Within r2SCAN, Ba$_{2}$MgO$_{3}$ [C2/c] is found to have a field gradient Vzz (Mg) of 0.82 ×10²¹ V/m², a field gradient's asymmetry (Mg) of 0.82, a quadrupole coupling size (Mg) of 3.94 MHz and a highest NQR line (Mg) of 1.07 MHz.

Within r2SCAN, MnPt$_{3}$Al [C2/c] is found to have a field gradient Vzz (Mn) of -1.92 ×10²¹ V/m², a field gradient's asymmetry (Mn) of 0.28, a quadrupole coupling size (Mn) of 15.3 MHz, a highest NQR line (Mn) of 4.53 MHz, a field gradient Vzz (Al) of -0.88 ×10²¹ V/m² and a field gradient's asymmetry (Al) of 0.82.